First-principles data

| compound | space group | case | method | remark | formation energy [eV] |
|---|---|---|---|---|---|
| CaF2-type NiSi2 | - | neutral vacancy on the nickel sublattice (VNi), Si-rich limit, 24-atom supercell | optB88-vdW | doubtful: it includes the strain energy of another functional's geometry | 1.26 |
| Ca2AsH | P4/mmm | neutral As vacancy, 32-atom cell, from the pure elements | DFT (PBE) | doubtful: it includes the strain energy of another functional's geometry | 3.66 |
| gallium aluminum arsenide Ga4AlAs5 | Cm, #8 | neutral vacancy on the arsenic sublattice (VAs) (site 2 of 5), supercell size: 30 atoms, reference: pure elements | MACE-MPA-0 (machine-learned potential) | - | 2.81 |
| Sb4Se3Te3 | P-1, #2 | neutral vacancy on the antimony sublattice (VSb) (next to 2 Se and 4 Te), supercell size: 30 atoms, reference: pure elements | SevenNet-l3i5+D3(BJ) (machine-learned potential) | - | 0.95 |
| Ga3PAs2 | P3m1, #156 | neutral vacancy on the phosphorus sublattice (VP), supercell size: 24 atoms, reference: pure elements | MACE-MPA-0+D3(BJ) (machine-learned potential) | - | 2.68 |
| chromium fluoride Cr2F5 | C2/c, #15 | neutral vacancy on the chromium sublattice (VCr) (4-fold site), Cr-rich limit, 28-atom supercell | DFT (PBEsol) | - | 1.15 |
| ScIn2AlN4 | C2/m | neutral N interstitial, 32-atom cell, from the pure elements | DFT (PBEsol) | - | 2.37 |
| ilmenite NaNbO3 | - | neutral vacancy on the niobium sublattice (VNb), supercell size: 40 atoms, reference: pure elements | PET-OMat-S+D3(BJ) (machine-learned potential) | - | 16.16 |